Simulation summary

When CoAgAl2 [P4/mmm] is calculated with PET-OMat-S (machine-learned potential) (remark: without LO-TO splitting), the highest-frequency Γ mode without LO–TO splitting is 321 cm⁻¹.
When Fe₂CoNi₅ [Pmmm, No. 47] is calculated with SevenNet-0 (machine-learned potential) (remark: without LO-TO splitting), the highest-frequency Γ mode without LO–TO splitting is 282 cm⁻¹.
When Ca₂In₂O₅ [Ima2, No. 46] is calculated with GGA-PBE (remark: without LO-TO splitting), the highest-frequency Γ mode without LO–TO splitting is 626 cm⁻¹.
We ran GGA-PBEsol on Li₂TaNbO₆ [Fm-3m, No. 225] (remark: without LO-TO splitting) and found that its highest-frequency Γ mode without LO–TO splitting is 977 cm⁻¹.
When Ca₃ZnO₄ [Pm-3m, No. 221] is calculated with GGA-PBE (remark: without LO-TO splitting), the highest-frequency Γ mode without LO–TO splitting is 395 cm⁻¹.
When HfZrBr₈ [P2, No. 3] is calculated with PET-MAD-S 1.6+D3(BJ) (machine-learned potential) (remark: without LO-TO splitting), the highest-frequency Γ mode without LO–TO splitting is 278 cm⁻¹.
We ran GGA-PBEsol on AlGa₃P₄ [P-43m, No. 215] (remark: without LO-TO splitting) and found that its highest-frequency Γ mode without LO–TO splitting is 430 cm⁻¹.
We ran r²SCAN on Zn₂SSe [Pmn2₁, No. 31] (remark: without LO-TO splitting) and found that its highest-frequency Γ mode without LO–TO splitting is 319 cm⁻¹.
We ran Stillinger-Weber (force field) on HgZn₅S₃Se₃ [P3m1, No. 156] (remark: without LO-TO splitting) and found that its highest-frequency Γ mode without LO–TO splitting is 438 cm⁻¹.
We ran SevenNet-l3i5+D3(BJ) (machine-learned potential) on BaSnTi₂O₆ [Imm2, No. 44] (remark: without LO-TO splitting) and found that its highest-frequency Γ mode without LO–TO splitting is 763 cm⁻¹.
When Sb₂Se₂Te [R-3m, No. 166] (+2% biaxial strain in the (0001) plane) is calculated with PBE+D3(BJ) (remark: without LO-TO splitting), the highest-frequency Γ mode without LO–TO splitting is 184 cm⁻¹.
We ran PET-OMAD-S (machine-learned potential) on Ba₃SrSi₈ [Cmmm, No. 65] (remark: without LO-TO splitting) and found that its highest-frequency Γ mode without LO–TO splitting is 419 cm⁻¹.
We ran GFN1-xTB (tight binding) on SnGe₃ [P6₃mc, No. 186] (-0.5% biaxial strain in the (0001) plane) (remark: without LO-TO splitting) and found that its highest-frequency Γ mode without LO–TO splitting is 246 cm⁻¹.
We ran PET-MAD-S 1.6+D3(BJ) (machine-learned potential) on YSc₂InN₄ [I4/mmm, No. 139] (+4.5% shear strain between [110] and [001]) (remark: without LO-TO splitting) and found that its highest-frequency Γ mode without LO–TO splitting is 539 cm⁻¹.
When CaZn₃O₄ [Amm2, No. 38] is calculated with rigid-ion Morse (force field) (remark: without LO-TO splitting), the highest-frequency Γ mode without LO–TO splitting is 714 cm⁻¹.
We ran MACE-MPA-0 (machine-learned potential) on PbCd₃Se₂Te₂ [Cm, No. 8] (remark: without LO-TO splitting) and found that its highest-frequency Γ mode without LO–TO splitting is 157 cm⁻¹.